Calculated properties

gas-phase dissociative ionization e⁻ + Ni(CO)3(NMe3) → Ni(CO)3⁺ + NMe3 + 2 e⁻; PBE0-D3(BJ)//ωB97X-D3(BJ) (remark: not checked against measurements; the double hybrid and the other functionals disagree); thermodynamic energy threshold E<sub>thr</sub> at 0 K 8.57 eV